rev-vdW-DF2 gives an ordered monolayer of the thiol C12H26S (R-SH → RS* + ½ H2, R = dodecyl) on clean Au(111) (3.92 molecules per nm², 2 per cell) (remark: not checked against measurements; without the metal adatoms that real thiolates bind; without the herringbone reconstruction) a reaction energy per molecule (from the uncoated surface and the gas, negative if favourable) of -1.49 eV and a reaction energy per area (from the uncoated surface and the gas, negative if favourable) of -5.9 eV/nm².

LAK on r²SCAN geometries gives a Zn atom (bonded to 4 O; 3.26 Å from the defect) at an O vacancy (charge 0; the missing O was bonded to 3 In; nearest metals In at 1.7 Å, In at 2.0 Å, In at 2.6 Å, Zn at 3.3 Å and In at 3.6 Å) in amorphous oxide with a metal composition of In:Ga:Zn = 3:1:1 (remark: such values missed their lab check; a learned potential made the glass) a quadrupole coupling C_Q of ⁶⁷Zn of 20.2 MHz.

PBEsol (partly with r²SCAN force constants) + T-matrix and Boltzmann transport predicts that a substitutional Br atom (Br_C) in cubic diamond (carbon) (charge +1, no free-carrier scattering, 1e20 defects/cm³) (remark: the same calculation in r2SCAN missed its lab check on dopants that give free carriers; from a small supercell, whose images affect the defect strongly; the force constants are rough) has a mean phonon-defect scattering rate from the mass change alone (4 THz) of 2.1 ns⁻¹, a mean phonon-defect scattering rate from the mass change alone (6 THz) of 21 ns⁻¹, a mean phonon-defect scattering rate from the mass change alone (8 THz) of 260 ns⁻¹, a mean phonon-defect scattering rate from the mass change alone (12 THz) of 170 ns⁻¹, a mean phonon-defect scattering rate from the mass change alone (16 THz) of 68 ns⁻¹ and a mean phonon-defect scattering rate from the mass change alone (24 THz) of 79 ns⁻¹.

PBEsol on HSE06 geometries predicts that Ni replacing In (Ni_In) in c-indium(III) oxide (charge 0, spin 1/2, on the In site with 6 O at a mean 2.18 Å, about Ci symmetry, nucleus: In with 6 O at 2.13 to 2.24 Å, 3.27 Å from the atom with the most spin, mean of 2 alike) has a quadrupole coupling eQVzz/h of ¹¹⁵In of 133 MHz and a net spin on the atom (in its Voronoi cell) of 0.000 electrons.

binary-encounter-Bethe (BEB) theory on Hartree-Fock orbitals with an ωB97M-V threshold predicts that gaseous Ga(NMe2) (name: (dimethylamido)gallium) (remark: not checked against measurements) has a total electron-impact ionization cross section at 8 eV of 0.0173 Å², a total electron-impact ionization cross section at 10 eV of 0.689 Å², a total electron-impact ionization cross section at 12 eV of 1.47 Å², a total electron-impact ionization cross section at 15 eV of 2.63 Å², a total electron-impact ionization cross section at 20 eV of 4.97 Å² and a total electron-impact ionization cross section at 30 eV of 8.25 Å².

scalar-relativistic CCSD(T) predicts that the La + Lu system (two neutral atoms in free space) (lowest electronic state found, relative to the separate atoms) (remark: not checked against measurements) has an interaction energy (1.2 Å apart) of 126.2 eV, an interaction energy (1.3 Å apart) of 83.96 eV, an interaction energy (1.4 Å apart) of 55.82 eV, an interaction energy (1.5 Å apart) of 37.26 eV, an interaction energy (1.6 Å apart) of 24.95 eV and an interaction energy (1.8 Å apart) of 10.97 eV.

r²SCAN+rVV10 + transition-state theory with a kT/h prefactor predicts that a Si dangling bond (backed by three Si) near the interface of HfO2/SiO2 on Si(001) (0.6 Å into the Si from interface 4, the lower (001) face of Si against SiO2, total charge 0, reaction: Si-F + H2O → Si-OH + HF) (remark: one path at one site in one model; not checked against measurements) has a log10 of the zero-point-corrected forward rate per second (at 125 °C) of -3.2, a log10 of the zero-point-corrected forward rate per second (at 400 °C) of 3.6, a log10 of the zero-point-corrected reverse rate per second (at 125 °C) of 0.4 and a log10 of the zero-point-corrected reverse rate per second (at 400 °C) of 5.8.

PBE0-D3(BJ) predicts that the gas-phase reaction In(SiH3)3 → In(SiH3)2 + SiH3 (remark: not checked against measurements) has a bond dissociation enthalpy at 298 K of 246.2 kJ/mol and a reaction entropy at 298 K and 1 bar of 160 J/(mol K).

scalar-relativistic r²SCAN predicts that an isolated pair of neutral Ga and Au atoms (lowest electronic state found, positive if the Au end is positive) has a dipole moment (0.8 Å apart) of -1.65 D, a dipole moment (0.9 Å apart) of -0.86 D, a dipole moment (1 Å apart) of -0.16 D, a dipole moment (1.1 Å apart) of -1.04 D, a dipole moment (1.2 Å apart) of -0.82 D and a dipole moment (1.3 Å apart) of -0.69 D.

ωB97M-V//ωB97X-D3(BJ) gives dissociative electron attachment to gas-phase InBr3(THF) yielding Br⁻ and InBr2(THF) (thf: tetrahydrofuran) (remark: not checked against measurements) a thermochemical threshold energy at 0 K of 0.16 eV.

r²SCAN+rVV10 gives Mo/W(211) (single adatom) (remark: this method missed its lab check on barriers; the program warned about an electronic state; the slab's magnetism may be an artefact) a hopping diffusion barrier in the easiest direction of 0.781 eV, a hopping diffusion barrier in the second easiest direction of 2.769 eV and a barrier for exchange with a surface atom of 1.973 eV.

rev-vdW-DF2//r²SCAN+rVV10 gives the reaction Hf(CH3)3* + F* + Al(CH3)3(g) → Hf(CH3)4* + AlF(CH3)2(g) at a top Hf atom (originally bonded to 5 F and 1 O) on am-HfO2 with 6.7 F per nm² of surface (1.19 nm² cell) (remark: not checked against measurements; a state may be metastable; one patch of a glass that a learned potential made; the surface is metastable, as it has a lower form) a reaction energy of the ligand's uptake of 1.17 eV.

G0W0@r²SCAN + r²SCAN relaxation energies gives a B interstitial defect (B_i) in aluminum nitride (AlN) (remark: a lower state may be missing; an unsure finite-size correction; the host's gap may be too narrow; not converged with the cell's size; not checked against measurements) a transition level above valence band (+3/+2) of 2.66 eV.

ωB97M-V/SMD//B3LYP-D4 predicts that Si–N bond cleavage by F⁻ in the silicon nitride cluster model Si(NH2)F2-N(SiH3)2 in aqueous solution (3 further explicit waters, etchant at 1 mol/L, associative path) (remark: this method missed its lab check) has an electronic energy of the third intermediate relative to the separated reactants (adduct) of -67.6 kJ/mol, an electronic energy of the fourth transition state relative to the separated reactants (Si-N breaks and H transfer) of -52.5 kJ/mol and an electronic energy of the product complex relative to the separated reactants of -113.2 kJ/mol.

DFT-HSE06 gives Cu replacing Si (Cu_Si) in GeSi3 (space group P-4m2) (an ordered alloy, on the 2g site with 2 Si + 2 Ge neighbours at a mean 2.38 Å) (remark: a further charge may be stable; this method missed its lab check) a highest stable charge of 0.00 e.

RPBE at r²SCAN's lattice predicts that C replacing N (C_N) in β-silicon nitride (charge -1, Cs symmetry, local vibrational mode: the only one) (remark: may lie within the host's longitudinal optical band) has a harmonic wavenumber of 1170 cm-1.

PBE0-D3(BJ)/SMD//B3LYP-D4 predicts that the aqueous cleavage of the Ge-Ge bond of Ge(GeH3)(OH)2-GeH3 (a cluster model of germanium) by HF with HCl (3 further explicit waters, etchant at 1 mol/L, its parts already together, associative path) (remark: this method missed its lab check) has a Gibbs energy of the reactant complex relative to the separated reactants (25 °C) of 3.3 kJ/mol, a Gibbs energy of the first transition state relative to the separated reactants (Ge-F forms and 3 H transfers, 25 °C) of 24.5 kJ/mol, a Gibbs energy of the first intermediate relative to the separated reactants (adduct, 25 °C) of 9.3 kJ/mol, a Gibbs energy of the second transition state relative to the separated reactants (Ge-Ge breaks and 2 H transfers, 25 °C) of 138.4 kJ/mol, a Gibbs energy of the second intermediate relative to the separated reactants (with the bond broken and a new group on the center, 25 °C) of 122.9 kJ/mol and a Gibbs energy of the third transition state relative to the separated reactants (2 H transfers, 25 °C) of 127.2 kJ/mol.

HSE06 on r²SCAN geometries gives an In atom (with a share of the trapped electrons; neighbours O at 2.12, 2.22, 2.27 and 2.28 Å; nearest metal In at 2.82 Å; 4.11 Å from the defect) at interstitial H (charge -1; as a hydroxyl; nearest metals In at 2.3 Å, Ga at 2.5 Å, In at 2.5 Å, Ga at 2.8 Å and Zn at 3.0 Å) in amorphous InGaZnO4 (cooled at 3 K/ps) (remark: such values missed their lab check, which had only other elements; a learned potential made the glass; metals trap two of the electrons, and in HSE06 such forms are almost never as stable as charge +1) a quadrupole coupling C_Q of ¹¹⁵In of -393 MHz and a field-gradient asymmetry η of 0.28.

harmonic transition-state theory on optB88-vdW//rev-vdW-DF2 gives CH3NHCH2(a) → CH3NHCH(a) + H(a) on the Ru(10-11) facet (remark: the same calculation in rev-vdW-DF2 missed its lab check on barriers) a log10 of the forward rate constant in s⁻¹ (200 °C) of 9.9, a log10 of the forward rate constant in s⁻¹ (300 °C) of 10.5, a log10 of the forward rate constant in s⁻¹ (400 °C) of 10.9 and a log10 of the backward rate constant in s⁻¹ (300 °C, per site at unit coverages) of 7.0.

DFT-r2SCAN predicts that polar orthorhombic (Pca21) ZrO2 with Nb on 12.5% of the cation sites and compensating vacancies on 3.12% of the cation sites (stress-free, one quasi-random Zr27Nb4O64 cell, single domain, axis 1 the long one and 3 along the polarization as counted from fluorite) (remark: not checked against measurements) has a piezoelectric constant d33 of -2.5 pm/V, a piezoelectric constant d31 of -11.2 pm/V, a piezoelectric constant d32 of -4.5 pm/V, a piezoelectric constant d15 of -6.4 pm/V, a piezoelectric constant d24 of 6.9 pm/V and a piezoelectric constant d33,f of a clamped film (along c) of -5.91 pm/V.

optB88-vdW//r²SCAN+rVV10 gives the reaction Hf(NMe2)4 → C8H23HfN4* + H* (by C-H scission; Hf(NMe2)4 = tetrakis(dimethylamido)hafnium) at a full inhibitor layer of benzotriazole (bound by benzotriazole → C6H4N3* + ½ H2; 4.7 per nm²), less one molecule per cell, on clean Cu(111) (1.48 nm² cell) (remark: not checked against measurements; the inhibitors move aside, over an unknown barrier) a transition-state energy (relative to the separated reactants) of 0.63 eV, an activation barrier (from the adsorbed state) of 1.52 eV and a reaction energy (from the separated reactants to the adsorbed products) of -0.53 eV.

DFT-r2SCAN predicts that Ta2NiSe5 (space group Cmcm) (r2SCAN structure, axes a < b < c) (remark: without dispersion, so weakly bound layers or chains may lie too far apart) has a product ρλ of resistivity and mean free path (constant mean free path, along a) of 40.7 ×10⁻¹⁶ Ω m², a product ρλ of resistivity and mean free path (constant mean free path, along b) of 710 ×10⁻¹⁶ Ω m², a product ρλ of resistivity and mean free path (constant mean free path, along c) of 370 ×10⁻¹⁶ Ω m² and a product ρλ of resistivity and mean free path (constant mean free path, from the conductivity's mean over directions) of 105 ×10⁻¹⁶ Ω m².

rev-vdW-DF2 gives CH2CHI_ads on platinum (111) a zero-point energy change on adsorption of 0.03 eV, a net Bader charge on the adsorbate of 0.24 e, a work function change on adsorption (one adsorbate per 1.29 nm²) of -0.91 eV and a highest harmonic wavenumber of the adsorbate of 3016 cm-1.

ωB97M-V//ωB97X-D3(BJ) gives the gas-phase dissociative ionization e⁻ + Ge(OEt)3 → Ge(OEt)2⁺ (rearranged) + OEt + 2 e⁻ (remark: not checked against measurements; a structure keeps a stray imaginary mode) a thermochemical threshold energy at 0 K of 9.93 eV.

PBE0-D3(BJ)//ωB97X-D3(BJ) predicts that the gas-phase abstraction IrF6 + CH3 → IrF5 + CH3F (remark: the same calculation in ωB97M-V missed its lab check on transition metals' reaction enthalpies; a ground state's spin is unsure; strong spin-orbit coupling is left out) has a reaction enthalpy at 298 K of -125.6 kJ/mol.

DFT-PBEsol predicts that Au_6 cluster on the bare (0001) surface of θ-TaN with Ta as the outermost layer (lowest flat-lying form) has a shortest Au-Au distance within the cluster of 2.93 Å, a shortest distance to a surface Ta atom of 2.69 Å, a net Bader charge on the cluster of -3.53 e, a net Hirshfeld spin moment on the cluster of 0.0 μB and an adhesion energy against the free cluster frozen in this shape (positive if bound) of 16.39 eV.

r²SCAN-D4//ωB97X-D3(BJ) gives PBr2⁺ formation from gas-phase PClBr2 (e⁻ + PClBr2 → PBr2⁺ + Cl + 2e⁻) (remark: not checked against measurements) a thermochemical threshold energy at 0 K of 11.64 eV.

transition-state theory on RPBE gives a lone Co adatom on an Sn-doped Co(0001) surface (1/4 of top-layer sites substituted) (remark: not checked against measurements; the added element's arrangement is assumed; the prefactor is assumed, and may be tenfold off) a rate per path of exchange with a surface atom (25 °C) of 5.1e-08 s⁻¹, a rate per path of exchange with a surface atom (100 °C) of 0.00047 s⁻¹, a rate per path of exchange with a surface atom (250 °C) of 15 s⁻¹ and a rate per path of exchange with a surface atom (400 °C) of 4900 s⁻¹.

r²SCAN-D4//ωB97X-D3(BJ) gives SH⁺ formation from gas-phase S(O)H (e⁻ + S(O)H → SH⁺ + O + 2e⁻) (remark: not checked against measurements) a thermochemical threshold energy at 0 K of 14.75 eV.

r²SCAN+rVV10 predicts that Zr-doped rutile TiO2 (1 Zr replacing Ti in 8 formula units) ((110) film clamped to the lattice of SnO2, space group Cm) (remark: not checked against measurements; functionals give different space groups; for one orientation of the dopants) has a share of O in the valence band edge of 1, a share of Ti in the conduction band edge of 0.92 and a share of O in the conduction band edge of 0.06.

ωB97M-V/C-PCM//B3LYP-D4 gives the aqueous cleavage of the Si-N bond of Si(NH2)2F-NHSiH3 (a cluster model of silicon nitride) by HF (4 further explicit waters, etchant at 1 mol/L, associative path) (remark: this method missed its lab check; probably overstates the barrier, as another protonated group would leave first; ωB97M-V's Si-N barriers are far below those from measured etch rates) a Gibbs energy barrier at 25 °C (largest rise from the reactants or any minimum reached first) of 61.9 kJ/mol and a log10 of the Eyring rate per bond in s⁻¹ (25 °C, 1 mol/L of etchant) of 1.9.

DFT-PBEsol gives HfO2 (polar orthorhombic, No. 29) doped with Ca and Mo on 6.25% and 6.25% of the cation sites respectively (stress-free, one quasi-random Hf28Ca2Mo2O64 cell, uniform polarization reversal with oxygen crossing the cation planes, through Pbcm) (remark: the same calculation in r2SCAN+rVV10 missed its lab check; real films switch at far lower fields) an intrinsic coercive field from the path's steepest slope (forward) of 18.6 MV/cm and an intrinsic coercive field from the path's steepest slope (backward) of 17.7 MV/cm.